DFT results

HSE gives interstitial H in amorphous In-Zn oxide (In:Zn = 2:1) (mean over 5 sites with 2 In around the hydroxyl's O, Fermi level at the conduction band minimum, against ½H2) (remark: a learned potential made the glass; not checked against measurements) a formation energy (charge +1) of -1.48 eV. HSE gives In-vacancy defect near the interface between Al2O3 and In0.5Ga0.5As(110) (7.0 Å into the In0.5Ga0.5As from interface 2, the lower (110) face of In0.5Ga0.5As against Al2O3, at a site bonded to 4 As, Fermi level at the VBM of In0.5Ga0.5As, against tetragonal In) (remark: one site in one model; a hybrid's energy for a metal is a doubtful reference; not checked against measurements) a formation energy (charge 0) of 3.61 eV, a formation energy (charge -1) of 3.89 eV, a formation energy (charge -2) of 4.30 eV and a formation energy (charge -3) of 4.85 eV. optB88-vdW//rev-vdW-DF2 gives PH adsorbed on Al/Ru-terminated RuAl(110) (remark: the same calculation in rev-vdW-DF2 missed its lab check) a formation energy (against PH3(g) and H2(g)) of -1.68 eV. optB88-vdW//rev-vdW-DF2 predicts that CH3NCH2CH(CH3)O adsorbed on Al/Cu-terminated θ-CuAl2(101) (remark: the same calculation in rev-vdW-DF2 missed its lab check) has a formation energy (against CH4(g), NH3(g), H2O(g) and H2(g)) of 1.55 eV. DD-PBE0 predicts that one F atom replacing one O atom in amorphous Ga-Zn oxide (Ga:Zn atomic ratio 2:1) (at an O site with original bond lengths of 1.82 and 1.95 Å (Ga–O) and 1.98 Å (Zn–O), E_F at the CBM, relative to ½F2 and ½O2) (remark: a learned potential made the glass; not checked against measurements; one site in one model) has a formation energy (charge +1) of 0.42 eV. RPBE//rev-vdW-DF2 predicts that Ir(CH2CHCH2)(CH2CHCH) on the Al/Ir-terminated (110) surface of IrAl at an initial AlCl coverage of 5.9 nm⁻² (1.02 nm² surface supercell) (remark: the same calculation in rev-vdW-DF2 missed its lab check on clean surfaces; the layer rearranges into a higher form than its reference, and a lower one may exist; an adsorbed state may be short-lived) has a formation energy (against Ir(s), CH4(g) and H2(g)) of 10.65 eV and a change in adsorption energy from the clean surface (positive if weaker) of 3.80 eV. RPBE//rev-vdW-DF2 gives atomic H adsorbed on Al/Sc-terminated Al3Sc(111) precovered with 4.3 N(CH3)2 per nm² (1.16 nm² cell) (remark: the same calculation in rev-vdW-DF2 missed its lab check on clean surfaces) a formation energy (against H2(g)) of -0.17 eV and a change in adsorption energy from the clean surface (positive if weaker) of 0.13 eV. HSE06 (relaxed in HSE06) gives oxygen interstitial (O_i) in amorphous Ga-Zn oxide with Ga:Zn = 1:2 (at a site where it rests at charge 0 as a peroxide ion, with O bonded to Ga at 1.97 Å, Zn at 2.29 Å, and O bonded to Zn at 2.05 Å, Ga at 2.11 Å, Zn at 2.21 Å, Fermi level at the conduction band minimum, against ½O2) (remark: a learned potential made the glass; not checked against measurements, and a related check on crystals missed; one site in one model) a formation energy (charge 0) of 0.52 eV, a formation energy (charge -1) of -0.27 eV and a formation energy (charge -2) of -1.72 eV. optB88-vdW//rev-vdW-DF2 gives Hf(HF)(NH)F3 adsorbed on HfN(100) exposing both Hf and N atoms (remark: the same calculation in rev-vdW-DF2 missed its lab check) a formation energy (against Hf(s), HF(g), NH3(g) and H2(g)) of -10.16 eV. r²SCAN gives O-vacancy defect near the interface of an amorphous HfO2 film on amorphous In2O3 (in a-In2O3 3.7 Å from interface 1, at a site bound to 3 In, Fermi energy at the a-In2O3 valence-band edge, against the isolated O2 molecule) (remark: one site in one model; a lower structure may be missing; not checked against measurements) a formation energy (charge +2) of 0.66 eV. RPBE//rev-vdW-DF2 predicts that atomic O adsorbed on Si-terminated tetragonal WSi2(112) precovered with 9.6 O per nm² (1.24 nm² cell) (remark: the same calculation in rev-vdW-DF2 missed its lab check on clean surfaces; the surface itself rearranges; the layer rearranges into a lower form than its reference; the layer has a lower arrangement that the search missed; the search may have missed a lower arrangement of the layer; may include a further rebuilding of the surface) has a formation energy (against H2O(g) and H2(g)) of -1.01 eV. HSE predicts that V_O defect in amorphous In-Si-Zn oxide, In/Si/Zn = 3/1/2 (mean of 3 O sites, each with 2 In + 2 Zn nearest neighbours, E_F = CBM, against ½O2) (remark: a learned potential made the glass; not checked against measurements; some of its traps are shallow in r2SCAN, and may ionise in a larger cell) has a formation energy (charge 0) of 3.36 eV. HSE gives a silicon monovacancy near the interface of HfSiO4 with the (001) face of silicon (depth 1.8 Å into Si measured from interface 1, the upper Si(001) face facing HfSiO4, site bonded to 4 Si, Fermi energy at the Si VBM, μ_Si referenced to Si) (remark: one site in one model; the defect moves or rebonds away from this site; not checked against measurements) a formation energy (charge +1) of 2.27 eV. optB88-vdW//rev-vdW-DF2 gives the Rh(CH2CHCH) adsorbate on the RhAl(110) slab with mixed Al–Rh termination and a pre-existing Al adlayer of 11.9 atoms/nm² (1.01 nm² surface supercell) (remark: the same calculation in rev-vdW-DF2 missed its lab check on clean surfaces) a formation energy (against Rh(s), CH4(g) and H2(g)) of 1.05 eV. r2SCAN+rVV10//rev-vdW-DF2 gives Ni(tmeda)(C2H4)Cl adsorbed on Al-terminated Ni2Al3(10-11) (tmeda: tetramethylethylenediamine) (remark: the same calculation in rev-vdW-DF2 missed its lab check; some starts fell apart, so it may be short-lived) a formation energy (against Ni(s), CH4(g), NH3(g), HCl(g) and H2(g)) of 5.22 eV. HSE gives a Si vacancy near the interface of SiO2 on relaxed Si0.75Ge0.25(001) (3.8 Å into the Si0.75Ge0.25 from interface 1, at a site bonded to 1 Ge + 3 Si, Fermi level at the VBM of Si0.75Ge0.25, against Si) (remark: one site in one model; includes a wider rearrangement of the stack; the defect moves or rebonds away from this site; not converged with the cell's size; not checked against measurements) a formation energy (charge -1) of 3.35 eV. HSE06+D3(BJ) predicts that Mo on Al's site near the interface of amorphous Al2O3 on monolayer MoS2 (5.0 Å into the amorphous Al2O3 from interface 1, at a site bonded to 4 O, Fermi level at the VBM of monolayer MoS2, against bcc Mo and fcc Al) (remark: one site in one model; includes a wider rearrangement of the stack; not converged with the cell's size; a hybrid's energy for a metal is a doubtful reference; not checked against measurements) has a formation energy (charge +3) of 1.45 eV and a formation energy (charge +1) of 2.57 eV. optB88-vdW//rev-vdW-DF2 predicts that SiH3 adsorbed on Si-terminated PtSi(011) (axes b < a < c) precovered with 6.3 Cl per nm² (1.58 nm² surface supercell) (remark: the same calculation in rev-vdW-DF2 missed its lab check on clean surfaces; the surface itself rearranges) has a formation energy (against SiH4(g) and H2(g)) of -0.32 eV and a change in adsorption energy from the clean surface (positive if weaker) of 0.58 eV. r²SCAN predicts that substitutional Ta on an Al site near the amorphous Al2O3/amorphous InGa3Zn2O8 interface (0.1 Å into the amorphous InGa3Zn2O8 from interface 1, at a site bonded to 5 O, Fermi level at the VBM of amorphous InGa3Zn2O8, against bcc Ta and fcc Al) (remark: one site in one model; not checked against measurements) has a formation energy (charge +2) of -2.65 eV. optB88-vdW//rev-vdW-DF2 predicts that HCO adsorbed on Ir(211) precovered with 1.6 hfac per nm² (1.82 nm² cell, hfac: hexafluoroacetylacetonate) (remark: the same calculation in rev-vdW-DF2 missed its lab check on clean surfaces) has a formation energy (against CH4(g), H2O(g) and H2(g)) of 0.57 eV. rev-vdW-DF2 gives Ti(CH2)(CH3)Cp2 adsorbed on Si/Ti-terminated Ti5Si3(0001) (remark: this method missed its lab check; a bond is so stretched that an adsorbate may be little more than its pieces; the program warned about an electronic state; an adsorbate's ring lies on the surface, and has nearly left its metal) a formation energy (against Ti(s), CH4(g) and H2(g)) of 9.00 eV. HSE predicts that interstitial O atom in the vicinity of the a-Al2O3/a-In3GaZn2O8 interface (2.6 Å into the amorphous In3GaZn2O8 from interface 2, bonded to 1 O + 1 Zn at charge +1, bonded to 1 Ga + 1 In + 1 Zn at charge -2, Fermi level at the VBM of amorphous In3GaZn2O8, against O2 molecules) (remark: one site in one model; not converged with the cell's size; not checked against measurements) has a formation energy (charge +1) of -0.08 eV. HISS gives a silicon monovacancy near the interface of Si3N4 with the (001) face of silicon (3.8 Å past interface 1 into silicon, position bonded to 4 Si, electron chemical potential at the Si VBM, atomic chemical potential from Si) (remark: one site in one model; not checked against measurements) a formation energy (charge +1) of 3.12 eV. r²SCAN gives C on Si's site near the interface of nitrided SiO2 on the polar faces of 4H-SiC (5.6 Å into the amorphous SiO2 from interface 2, the C face, (000-1), of 4H-SiC against nitrided SiO2, at a site bonded to 4 O, Fermi level at the VBM of 4H-SiC, against graphite and Si) (remark: one site in one model; not checked against measurements) a formation energy (charge 0) of 7.28 eV.